First-principles data

compound, symmetry, case, method, remark, result
monoclinic hafnia, -, "point defect N_O, O site, CN = 4 (Hf), d_avg = 2.20 Å, M = 1 μB (q = 0), 0 μB (q = -1), metastable at q = 0", DD-r2SCAN, one charge is never the lowest (negative U), "configuration-coordinate difference ΔQ between the q = 0 and q = -1 equilibrium geometries 3.17 amu^½ Å; max. atomic displacement, 0/-1 0.17 Å"
beta-silicon nitride, -, "point defect Pd_Si, net magnetization 1 μB (q = -3), 0 μB (q = -4)", HISS, an unsure charge correction, "configuration-coordinate difference ΔQ between the q = -3 and q = -4 equilibrium geometries 5.58 amu^½ Å; max. atomic displacement, -3/-4 0.49 Å"
4H-silicon carbide, "P63mc, No. 186", "point defect Hg_Si, hexagonal Si site, spin moment 1 μB in charge state -1 and 0 μB in charge state -2", HISS, -, "configuration-coordinate difference ΔQ between the q = -1 and q = -2 equilibrium geometries 1.18 amu^½ Å; max. atomic displacement, -1/-2 0.07 Å"
ZB indium(III) phosphide, -, "point defect Ir_In, net magnetization 1 μB (q = +1), 2 μB (q = 0)", r2SCAN, the spin is unsure, "configuration-coordinate difference ΔQ between the q = +1 and q = 0 equilibrium geometries 2.39 amu^½ Å; max. atomic displacement, +1/0 0.10 Å"
InGaZnO4, P2/m, "interstitial Ga, with its cations ordered, net spin 0 μB at charge +3 and 1 μB at charge +2, in a metastable form at charge +3", r2SCAN, the same atoms are lower as another defect; one charge is never the lowest (negative U), "configuration-coordinate difference ΔQ between the q = +3 and q = +2 equilibrium geometries 2.19 amu^½ Å; max. atomic displacement, +3/+2 0.17 Å"
silicon-I, -, "point defect Be_i, net magnetization 0 μB (q = +2), 1 μB (q = +1)", HISS, -, "configuration-coordinate difference ΔQ between the q = +2 and q = +1 equilibrium geometries 3.78 amu^½ Å; max. atomic displacement, +2/+1 1.17 Å"
monoclinic zirconium dioxide, -, "point defect Co_Zr, net magnetization 5 μB (q = +2), 4 μB (q = +1)", DD-r2SCAN, the same atoms are lower as another defect; the spin is unsure, "configuration-coordinate difference ΔQ between the q = +2 and q = +1 equilibrium geometries 2.44 amu^½ Å; max. atomic displacement, +2/+1 0.13 Å"
interstitial H near the interface of amorphous Al2O3 on amorphous InGaZn4O7, -, "1.5 Å into the amorphous Al2O3 from interface 2, bonded to 1 O at charge +1, bonded to 2 Al at charge -1", HSE06, one site in one model; one charge is only metastable; its depth differs with its charge; this method missed its lab check; includes rebonding, configuration-coordinate difference ΔQ between the +1 and -1 charge states 6.8 amu^½ Å
zinc-blende SiGe, F-43m, "Pd on Si's site, an ordered alloy, net spin 0 μB at charge 0 and 1 μB at charge -1", HSE06, the same atoms are lower as another defect; the spin is unsure, "configuration-coordinate difference ΔQ between the q = 0 and q = -1 equilibrium geometries 5.25 amu^½ Å; max. atomic displacement, 0/-1 0.22 Å"
alpha-quartz silicon dioxide, -, "point defect O_i, total spin moment of 1 μB in the -1 charge state and 0 μB in the -2 charge state, with a metastable structure in the -2 charge state", HISS, -, "configuration-coordinate difference ΔQ between the q = -1 and q = -2 equilibrium geometries 3.76 amu^½ Å; max. atomic displacement, -1/-2 0.53 Å"
hexagonal gallium(III) nitride, -, "point defect N_i, net magnetization 2 μB (q = +1), 1 μB (q = 0)", DD-r2SCAN, -, "configuration-coordinate difference ΔQ between the q = +1 and q = 0 equilibrium geometries 2.47 amu^½ Å; max. atomic displacement, +1/0 0.32 Å"
C vacancy near the interface of SiO2 on 4H-SiC(11-20), -, "0.8 Å into the 4H-SiC from interface 2, at a site bonded to 1 O + 3 Si", HSE06, one site in one model; the defect moves or rebonds away from this site; includes a wider rearrangement of the stack; this method missed its lab check; includes rebonding, configuration-coordinate difference ΔQ between the +2 and 0 charge states 9.5 amu^½ Å
beta-Ga2O3, C2/m, "Ni on Ga's site, on the Ga site with 6 O neighbours at a mean 2.00 Å, net spin 0 μB at charge +1 and 1 μB at charge 0", DD-r2SCAN, -, "configuration-coordinate difference ΔQ between the q = +1 and q = 0 equilibrium geometries 1.90 amu^½ Å; max. atomic displacement, +1/0 0.20 Å"
α-aluminum oxide, -, "point defect Co_i, net magnetization 1 μB (q = 0), 0 μB (q = -1)", HISS, one charge is never the lowest (negative U), "configuration-coordinate difference ΔQ between the q = 0 and q = -1 equilibrium geometries 6.83 amu^½ Å; max. atomic displacement, 0/-1 0.70 Å"
interstitial hydrogen near the interface between SiO2 and Si(110), -, "7.7 Å into Si from interface 1, 2 Si bonds at q = +1, 1 Si bonds at q = -1", HSE06, one site in one model; this method missed its lab check; includes rebonding, configuration-coordinate difference ΔQ between the +1 and -1 charge states 4.8 amu^½ Å
nitrogen vacancy near the interface of silicon (001) with Si3N4, -, "d = 0.2 Å from interface 2 into a-Si3N4, local coordination 3 × Si", HSE06, one site in one model; one charge is only metastable; a nearby site is lower; a lower state of another sort isn't counted; this method missed its lab check; includes rebonding, configuration-coordinate difference ΔQ between the +2 and +1 charge states 12.2 amu^½ Å
O vacancy near the a-HfO2/monolayer-WSe2 interface, -, "d = 2.0 Å from interface 2 into a-HfO2, local coordination 3 × Hf", HSE06+D3(BJ), one site in one model; the defect moves or rebonds away from this site; a lower structure may be missing; this method missed its lab check; includes rebonding, configuration-coordinate difference ΔQ between the +2 and 0 charge states 7.7 amu^½ Å
interstitial H near the interface of Al2O3 on 4H-SiC(0001), -, "2.5 Å into the 4H-SiC from interface 1, the Si face, (0001), of 4H-SiC against Al2O3, bonded to 1 C + 1 Si at charge +1, bonded to 3 Si at charge -1", HSE06, one site in one model; its depth differs with its charge; this method missed its lab check; includes rebonding, configuration-coordinate difference ΔQ between the +1 and -1 charge states 3.7 amu^½ Å
diamond-cubic Ge, Fd-3m, "interstitial Zn, net spin 1 μB at charge +1 and 0 μB at charge 0", DD-r2SCAN, -, "configuration-coordinate difference ΔQ between the q = +1 and q = 0 equilibrium geometries 0.48 amu^½ Å; max. atomic displacement, +1/0 0.01 Å"
cubic gallium(III) arsenide, -, "point defect Ir_i, total spin moment of 2 μB in the +1 charge state and 1 μB in the 0 charge state, with a metastable structure in the +1 charge state", DD-r2SCAN, the spin is unsure, "configuration-coordinate difference ΔQ between the q = +1 and q = 0 equilibrium geometries 5.31 amu^½ Å; max. atomic displacement, +1/0 0.32 Å"